Simulation summary

With r²SCAN, we obtain for Cs2KPdF6 in I4/mmm a ΔEf of -2.50 eV per atom.
Calculations on MnAgZn3 in Cmcm, no. 63 with r²SCAN yield a ΔEf of -0.08 eV per atom.
With r²SCAN, we obtain for Mg3Cu8In in R3m, no. 160 a ΔEf of -0.12 eV per atom.
Calculations on PuGeF7 in P21 with r²SCAN+U yield a ΔEf of -3.35 eV per atom.
With r²SCAN, we obtain for Cs2LiCr(CN)6 in Fm-3m a ΔEf of -0.25 eV per atom.
Calculations on Cu15Zn4Si in P4/mmm, no. 123 with r²SCAN yield a ΔEf of -0.07 eV per atom.
With r²SCAN+rVV10, we obtain for Ba2Sc2Sb2As in I4/mmm, no. 139 a ΔEf of -1.23 eV per atom.
With r²SCAN, we obtain for TaMnFeSn in F-43m a ΔEf of 0.03 eV per atom.
With r²SCAN, we obtain for Ir2PdAl8 in Immm, no. 71 a ΔEf of -0.62 eV per atom.
Calculations on Zr2Zn2Al in Cmmm with r²SCAN yield a ΔEf of -0.43 eV per atom.
Calculations on (C10H10N2)(C4O4) in P-1, no. 2 with r²SCAN+rVV10 yield a ΔEf of -0.20 eV per atom.
Calculations on Ag2BiCl6 in P42/mnm, no. 136 with r²SCAN+rVV10 yield a ΔEf of -0.87 eV per atom.
With r²SCAN, we obtain for β-AgVO3 in C2/m, no. 12 a ΔEf of -1.83 eV per atom.
With r²SCAN+U, we obtain for Na3Cr3GeO8 in R-3m a ΔEf of -2.22 eV per atom.
With r²SCAN+U, we obtain for Sr2YFe2GaO7 in Cc, no. 9 a ΔEf of -2.59 eV per atom.
Calculations on CaMg3In2 in C2/m with r²SCAN yield a ΔEf of -0.27 eV per atom.
With r²SCAN, we obtain for Pr2Zn5Sn in Cmcm a ΔEf of -0.51 eV per atom.
With r²SCAN+rVV10, we obtain for Pu2Se3 in Pnma, no. 62 a ΔEf of -1.93 eV per atom.
Calculations on LiGdP2S6 in P-1, no. 2 with r²SCAN yield a ΔEf of -1.06 eV per atom.
Calculations on Ce(BH4)3 in Fm-3c, no. 226 with r²SCAN yield a ΔEf of -0.33 eV per atom.
With r²SCAN+rVV10, we obtain for C10H12CoN6O6 in C2/c, no. 15 a ΔEf of -0.46 eV per atom.
With r²SCAN, we obtain for Ca2Pt4InAl3 in P-4m2, no. 115 a ΔEf of -1.01 eV per atom.
With r²SCAN, we obtain for NaBiCd2F8 in I4/mmm, no. 139 a ΔEf of -2.62 eV per atom.
With r²SCAN+U, we obtain for ZnMnO(PO4) in C2/c a ΔEf of -2.19 eV per atom.
With r²SCAN, we obtain for Sc3Ir2Pt in P4/mmm, no. 123 a ΔEf of -1.18 eV per atom.
With r²SCAN, we obtain for Yb6RuO12 in R-3 a ΔEf of -2.97 eV per atom.
Calculations on Rb2BiF7 in C2/c, no. 15 with r²SCAN yield a ΔEf of -2.53 eV per atom.
Calculations on RbInH2 in Cmcm, no. 63 with r²SCAN yield a ΔEf of -0.24 eV per atom.
Calculations on Hf2Ti4Ga3N3 in C2/c, no. 15 with r²SCAN yield a ΔEf of -1.30 eV per atom.
Calculations on Ba3AuAl4 in Pmmn, no. 59 with r²SCAN yield a ΔEf of -0.39 eV per atom.
Calculations on NaCd2Cl5 in Cmcm, no. 63 with r²SCAN+rVV10 yield a ΔEf of -1.55 eV per atom.
Calculations on Cu6Ge in R-3m, no. 166 with r²SCAN yield a ΔEf of 0.04 eV per atom.